Computed values

When Eu(OH)₂·H₂O (#11) is calculated with r2SCAN, the electric field gradient (EFG) V_zz at europium nuclei is 2.28 ×10²¹ V/m², the EFG asymmetry parameter η at the Eu site is 0.48, the magnitude of C_Q(Eu) is 49.8 MHz and the highest pure quadrupole resonance frequency of europium is 14.3 MHz.
When Lu₆Ni₂Ga (#71) is calculated with r2SCAN, the enthalpy of formation is -0.40 eV/atom.
We ran r²SCAN + SOC on C₈H₃Cl₃N₂O₂ (#2) and found that its bandgap (r2SCAN, SOC included) is 3.15 eV.
When Li₄(BH₄)(NH₂)₃ (#199) is calculated with r²SCAN + SOC, the spin splitting of the valence band is 0.00 meV and the SOC-induced conduction-band spin splitting is 0.00 meV.
When Li₅FeO₄ (#61) is calculated with r²SCAN+U, the ⟨q_Bader⟩(Li) is 0.88 e, the ⟨q_Bader⟩(Fe) is 1.68 e and the ⟨q_Bader⟩(O) is -1.52 e.
When Y₈SiTe₃S₃ (#166) is calculated with r²SCAN+rVV10, the ρλ along the worst axis is 73.0 ×10⁻¹⁶ Ω m².
When CaSb₂O(PO₄)₂ (#62) is calculated with r2SCAN, the ⟨q_Bader⟩(Ca) is 1.69 e, the ⟨q_Bader⟩(Sb) is 2.07 e, the ⟨q_Bader⟩(P) is 3.86 e and the ⟨q_Bader⟩(O) is -1.50 e.
When Cs₃KBr₄ (#65) is calculated with r²SCAN+rVV10, the enthalpy of formation is -1.99 eV/atom.
We ran r²SCAN+rVV10 on K₂CeCl₈ (#12) and found that its E above hull is 39 meV atom⁻¹, its cohesive energy per atom is 3.43 eV/atom and its theoretical density is 2.30 g/cm3.
We ran r²SCAN+rVV10 on Bi₃AsTe₃S₃ (#160) and found that its mean Bi Bader volume is 23.9 Å³, its mean As Bader volume is 20.1 Å³, its mean Te Bader volume is 37.9 Å³ and its mean S Bader volume is 27.2 Å³.
When Co3Sn5Ge (C2/m) is calculated with r2SCAN, the net spin moment μ_S from a spin-orbit calculation is 1.87 μB per formula unit.
We ran r2SCAN on La₂Mg₃Rh₂ (#12) and found that its unscreened Drude plasma frequency ħω_p is 3.17 eV, its lowest principal unscreened plasma frequency is 2.88 eV, its ħω of the lowest plasmon is 11.47 eV, its −ε′/ε″ (633 nm) is 0.02, its solar absorptance α_s (opaque) is 42 % and its visible light transmission (VLT) through a 10 nm film is 24 %.
We ran HSE06 on UTa₃O₁₀ (#70) and found that its size of the largest magnetic moment inside any uranium atomic sphere is 0.77 Bohr magnetons.
When TiCu₄Zn₃ (#123) is calculated with r2SCAN, the absorptive part of the interband relative permittivity at 3 eV is 22 and the absorptive part of the interband relative permittivity at 5 eV is 8.2.
When TiRh₄In₃ (#139) is calculated with r2SCAN, the bulk elastic modulus is 181 GPa.
When Sc₃PdZn₃Ge₂ (#189) is calculated with r2SCAN, the mean Sc Bader volume is 11.6 Å³, the mean Pd Bader volume is 22.4 Å³, the mean Zn Bader volume is 15.6 Å³ and the mean Ge Bader volume is 25.1 Å³.